1. Co4NiSi5 (P4/m), Cu substituting for Ni, 1 in 4: DFT (r2SCAN) (remark: doubtful: the cells may differ in a second way, such as a distortion that only some of them made, so their differences needn't come from the stated change) unit-cell edge length a 6.323 Å, unit-cell edge length c 2.647 Å, ⟨dNN⟩ (dopant site, 14-fold coordination) 2.597 Å, relative variation of the volume per atom 0.324 %
2. TiZr5N6 (C2/m, monoclinic): DFT (r2SCAN) unit-cell edge length a 5.556 Å, unit-cell parameter b 9.629 Å, unit-cell edge length c 5.553 Å
3. AlZnAsS (R3m, rhombohedral), Hg_Al, 1 out of 16: DFT (r2SCAN) unit-cell edge length a 3.935 Å, unit-cell edge length c 19.18 Å, ⟨dNN⟩ (dopant site, 4-fold coordination) 2.575 Å, relative variation of the volume per atom 0.739 %
4. NiBaSi (P4/nmm, tetragonal): DFT (r2SCAN) unit-cell edge length a 4.039 Å, unit-cell edge length c 9.977 Å, mass density 4.572 g/cc, mean nearest-neighbour distance 2.638 Å, shortest interatomic distance 2.277 Å
5. Cs2NaYCl6 (Fm-3m), S substituting for Cl, 1 in 24: DFT (r2SCAN) unit-cell edge length a 10.76 Å, ⟨dNN⟩ (dopant site, 2-fold coordination) 2.724 Å, relative variation of the volume per atom 0.402 %
6. SnPdBa (P2_13, cubic): DFT (PBEsol) unit-cell edge length a 7.078 Å, mass density 6.788 g/cc, mean nearest-neighbour distance 2.809 Å, shortest interatomic distance 2.570 Å
7. Ni2BaGe (P6_3/mmc, hexagonal), As_Ge, 1 out of 8: DFT (r2SCAN) unit-cell edge length a 4.130 Å, unit-cell edge length c 11.08 Å, ⟨dNN⟩ (dopant site, 6-fold coordination) 2.412 Å, relative variation of the volume per atom -0.222 %
8. PtY5Se4 (Fmmm, orthorhombic), P_Se (site 1 of 2), 1 out of 12: DFT (r2SCAN) unit-cell edge length a 5.743 Å, unit-cell parameter b 5.744 Å, unit-cell edge length c 29.18 Å, ⟨dNN⟩ (dopant site, 6-fold coordination) 2.830 Å, relative variation of the volume per atom -0.658 %
9. ordered CdSe0.25Te0.75 (Pm, monoclinic): DFT (r2SCAN) unit-cell edge length a 7.900 Å, unit-cell parameter b 4.565 Å, unit-cell edge length c 15.13 Å
10. HfTi7N8 (C2/m), O substituting for N (site 2 of 4), 12.5% O: DFT (r2SCAN) unit-cell edge length a 19.86 Å, unit-cell parameter b 3.030 Å, unit-cell edge length c 5.255 Å, ⟨dNN⟩ (dopant site, 6-fold coordination) 2.233 Å, relative variation of the volume per atom 0.374 %
11. Yb2CdS4 (I41/amd), In substituting for Cd, 1 in 4: DFT (r2SCAN) unit-cell edge length a 7.864 Å, unit-cell edge length c 11.13 Å, ⟨dNN⟩ (dopant site, 4-fold coordination) 2.489 Å, relative variation of the volume per atom 0.086 %
12. silica (SiO2) (C2, monoclinic), Sb_Si (site 4 of 4), 5% Sb doping: DFT (PBEsol) unit-cell edge length a 7.841 Å, unit-cell parameter b 11.97 Å, unit-cell edge length c 4.916 Å, ⟨dNN⟩ (dopant site, 4-fold coordination) 1.971 Å, relative variation of the volume per atom 1.814 %